MS-PBEl gives Co8Fe4Si3Ge [P4/mmm] (remark: doubtful) a spin polarisation near the Fermi level of -29.83 %.
HSE06 hybrid DFT gives Cr substituting for W in WZn6 [Fm-3m] (1 in 4) a spin polarisation near the Fermi level of -50.23 % and a largest spin moment on one atom of 3.516 μB.